ordered Mg₀.₅Cd₀.₅S in P4/mmm, tetragonal by r2SCAN meta-GGA => electron effective mass 0.24 electron masses
La2Mg4NiPt in Amm2 by r2SCAN meta-GGA => formation energy -0.48 eV per atom
Rb₃Ce₃HfS₈ in R3̄m, rhombohedral by r2SCAN+rVV10 => energy above hull 23 meV/atom, cohesive energy 5.18 eV/atom, density 4.09 g/cm³, formation energy with spin-orbit coupling -2.051 eV/atom
K₂SnSbH in P2₁/m, monoclinic by r2SCAN+rVV10 shifted to the HSE06 gap => refractive index at long wavelengths 2.63, electronic permittivity 6.92, refractive index at 589 nm 3.26, birefringence at long wavelengths 0.697, birefringence at 589 nm 1.496, onset of direct absorption at 1 per μm 1.16 eV
C₁₂H₂₈N₆NiS₂ in P1̄, triclinic by r2SCAN+rVV10 => mean Bader charge (N) -1.19 e, mean Bader charge (H) 0.08 e, mean Bader charge (Ni) 1.23 e, mean Bader charge (C) 0.29 e, mean Bader charge (S) 0.12 e
Sc₂W₂C₃ in C2/m, monoclinic by r2SCAN meta-GGA => states at the Fermi level 0.28 per eV per atom
Cs₂RhBr₆ in Fm3̄m, cubic by r2SCAN+rVV10 => states at the Fermi level per eV per atom of its element (Rh 4d) 1.71, states at the Fermi level per eV per atom of its element (Br 4p) 0.39
AgNi(SO₄)F in P1̄, triclinic by r2SCAN+U => shear modulus 27.0 GPa, Young's modulus 71.1 GPa, Poisson ratio 0.32, density 4.97 g/cm³, hydrostatic bulk modulus 50.8 GPa, universal anisotropy index 2.9
RbNaYCl₅ in C2/c, monoclinic by HSE06 hybrid DFT => calculated band gap 6.26 eV
Sc7Mg2 in P-31m by r2SCAN meta-GGA => bulk modulus 52 GPa
C₈H₇BrN₂ in P2₁/c, monoclinic by r2SCAN+rVV10 => electrons per atom (filled shells, Br 4p) 5.0, band centre from the valence band top (filled shells, Br 4p) -2.86 eV
Ti₄VPd in C2/m, monoclinic by r2SCAN meta-GGA => bulk modulus 133 GPa
MnFeZn₂ in Cmmm, orthorhombic by r2SCAN meta-GGA => field gradient Vzz (Mn) 3.83 ×10²¹ V/m², field gradient's asymmetry (Mn) 0.60, quadrupole coupling size (Mn) 30.6 MHz, highest NQR line (Mn) 8.64 MHz, field gradient Vzz (Fe) 5.56 ×10²¹ V/m², field gradient's asymmetry (Fe) 0.67
In₄SnS₇ in Pc, monoclinic by r2SCAN+rVV10 shifted to the HSE06 gap => refractive index at long wavelengths 2.38, electronic permittivity 5.64, refractive index at 589 nm 2.54, birefringence at long wavelengths 0.062, birefringence at 589 nm 0.087, onset of direct absorption at 1 per μm 2.88 eV
CdCl2-type CdBr₂ by r2SCAN+rVV10 => bulk over shear modulus 2.03, longitudinal sound speed 2.61 km/s, transverse sound speed 1.42 km/s, mean sound speed 1.59 km/s, Debye temperature 154 K, minimum lattice thermal conductivity 0.32 W/(m K)
Y₆RhGa₂ in P6̄2m, hexagonal by r2SCAN meta-GGA => mean Bader charge (Y) 1.35 e, mean Bader charge (Rh) -3.27 e, mean Bader charge (Ga) -2.41 e